Calculated properties

## Cu$_2$O (dicopper oxide) in Cmcm, (010) surface, Cu termination above O, from the bulk band edges
HSE results
IP: 5.2 eV
expt.: Cu2O (Pn-3m): ionisation energy = 5.15 eV (photoemission threshold)

## rutile magnesium fluoride, (101) surface, F termination above Mg, from the bulk band edges
r²SCAN results
IP: 9.4 eV

## H$_5$As$_3$O$_{10}$ (triarsenic acid) in P$\bar{1}$, (010) surface, H termination above O and H, from the bulk band edges
HSE results
IP: 8.6 eV

## cadmium zinc selenide Cd$_2$ZnSe$_3$ in Imm2, (132) surface, Se termination above Cd$_2$ZnSe, from the bulk band edges
HSE results
IP: 6.2 eV

## copper indium gallium selenide Cu$_3$In$_2$GaSe$_6$ in C2, (001) surface, Se termination above CuIn, from the bulk band edges
HSE results
IP: 5.6 eV

## barium copper scandium telluride BaCuScTe$_3$ in Cmcm, (130) surface, Cu termination above Ba, from the bulk band edges
HSE results
IP: 4.1 eV

## LiCaUF8(110) surface in I-4, terminated by F over Ca, from the bulk band edges
HSE results
IP: 8.9 eV

## Ag2 In2 S1 Te3 in C2, (001) surface, Ag termination above Te, from the bulk band edges
r²SCAN+rVV10 results
IP: 5.2 eV

## CH$_3$NH$_3$AsO$_2$·H$_2$O in P2$_1$, (001) surface, H termination above 2 H (out of 3 H) and C, from the bulk band edges
r²SCAN+rVV10 results
IP: 4.6 eV

## CaFe2O4-type strontium scandate, (101) surface, O termination above ScO, a half-occupied layer of O and SrO, from the bulk band edges
HSE results
IP: 7.3 eV

## GeF2 in Pnma, (120) surface, ending in F over Ge, from the bulk band edges
HSE results
IP: 7.6 eV

## Ag$_2$TeO$_3$ (silver tellurite) in P2$_1$/c, (010) surface, O termination above Ag, from the bulk band edges
HSE results
IP: 7.2 eV